Crystal & Symmetry & Case & Method & Remark & Result & expt. \\
\hline
WIr3 & Pm-3m & (111) surface, 6.7 Å film & WC & - & density of states within about 0.2 eV of the Fermi level 0.697 states/eV per atom & - \\
ScCuSSe & C2/m, #12 & (100) slab, 18.6 Å thick & PBEsol & - & electron affinity 4.21 eV & - \\
In3GaAl2P6 & Cm, #8 & neutral V_P defect (site 2 of 6), supercell size: 36 atoms, reference: pure elements & SevenNet-l3i5+D3(BJ) (machine-learned potential) & - & defect formation energy 2.72 eV & - \\
ordered In0.75Al0.25N & Amm2, #38 & - & HSE06 & - & theoretical widest gap near the Fermi level 1.202 eV; theoretical gap between filled and empty levels 1.202 eV & - \\
NaLiZnSe2 & C2/m, #12 & (001) slab, 7.9 Å thick & PBEsol & - & electron affinity 2.64 eV & - \\
In2GaP2As & Cm, #8 & neutral V_Ga defect, supercell size: 36 atoms, reference: pure elements & PBEsol & - & defect formation energy 3.82 eV & - \\
ZnIr2Sn2 & P-3m1 & (10-10) surface, 11.3 Å film & HSE06 & - & theoretical band gap 0.00 eV & - \\
Al3B4N6As & R3m, #160 & Ge_B defect (site 1 of 4), x_Ge = 6.25% & LDA & - & density of states within about 0.4 eV of the Fermi level 0.064 states/eV per atom & - \\
Sr4Zn & I4/mmm, #139 & Cu_Zn defect, on 1 of 5 sublattice sites & r2SCAN & - & substitution energy 0.61 eV & - \\
Co6Ga4SnGe3 & C2 & - & PBEsol+DMFT & - & largest lasting moment of a d shell in the paramagnet 0.247 μB; largest instantaneous moment of a d shell 1.374 μB; mass enhancement of the quasiparticles 1.419 & - \\
TaNb8 & I4/mmm & neutral Nb vacancy (next to 8 Nb), 27-atom cell & PBEsol & - & density of states within about 0.4 eV of the Fermi level 1.317 states/eV per atom & - \\
InGa2Al2Sb5 & Cm, #8 & (010) slab, 6.6 Å thick & optPBE-vdW & - & electron affinity 4.74 eV & - \\
cubic perovskite BaZrO3 & - & - & HSE06 & - & theoretical widest gap near the Fermi level 4.567 eV; theoretical gap between filled and empty levels 4.567 eV & band gap = 5.3 eV (cubic perovskite) \\
CsNiBr3 & P6_3/mmc, #194 & (11-20) slab, 14.8 Å thick & r2SCAN & - & surface energy 0.18 J/m² & - \\
hexagonal GeO2 & - & Cd_Ge defect, on 1 of 9 sublattice sites & mBEEF & doubtful: it includes the strain energy of another functional's geometry & substitution energy 6.70 eV & - \\
Cu2Sb-type MnAlGe & P4/nmm & Ga substituting for Al, 1 in 8 & rev-vdW-DF2 & doubtful: it includes the strain energy of another functional's geometry & substitution energy 0.33 eV & - \\
NaCaClBr2 & Cmcm, #63 & (100) slab, 8.2 Å thick & WC & - & electron affinity 2.65 eV & - \\
BaCdS2 & Pnma, #62 & (001) slab, 6.9 Å thick & PBEsol & - & mean distance to the nearest neighbour 2.601 Å; distance between the film's outermost nuclei 6.095 Å; shortest distance between two atoms 2.441 Å & - \\
double perovskite Sr2CuWO6 & - & (100) slab, 5.4 Å thick & PBEsol+DMFT & - & largest lasting moment of a d shell in the paramagnet 0.843 μB; largest instantaneous moment of a d shell 0.940 μB & - \\
monoclinic InNbO4 & - & As_Nb defect, on 1 of 4 sublattice sites & HSE06 & - & theoretical widest gap near the Fermi level 4.499 eV; theoretical gap between filled and empty levels 4.499 eV & - \\
Hf4TiSSe9 & - & neutral Ti-on-Hf antisite (site 2 of 4) in a sheet, 30-atom cell & HISS & - & ionization potential 6.45 eV & - \\
ordered ZnS0.75Te0.25 & Amm2, #38 & neutral Te_S defect (site 2 of 2), supercell size: 32 atoms, reference: pure elements & HSE06 & - & defect formation energy 0.80 eV & - \\
ZrWN2 & P-6 & Hf substituting for Zr (3-fold site), 11.1% Hf & rev-vdW-DF2 & - & density of states within about 0.4 eV of the Fermi level 0.165 states/eV per atom & - \\
YScCr2O8 & I-4m2, #119 & (100) slab, 6.9 Å thick & HSE06 & - & net moment 0.17 μB per atom & - \\